First-principles data

wurtzite InSb (P63mc) was studied in HSE06 with spin-orbit coupling, where its offset of the lowest direct bandgap above the fundamental bandgap (HSE06 hybrid functional with spin–orbit interaction) equals 0.00 eV and its HSE06 band gap reduction due to spin-orbit coupling equals 0.26 eV.
Within r2SCAN meta-GGA, ZrCuSiAs-type LaZnAsO (P4/nmm) (temperature: 300) is found to have a c-axis κ_lat at 300 K from first-principles Boltzmann transport (r²SCAN) of 3.07 W/(m·K).
Within r2SCAN+rVV10, the (02-21) surface of NOF3 (R3m) is found to have an E_surf of 0.07 J/m².
Within r2SCAN+rVV10, Li2SrSiTe4 (Pnma) is found to have a bulk elastic modulus of 22 GPa.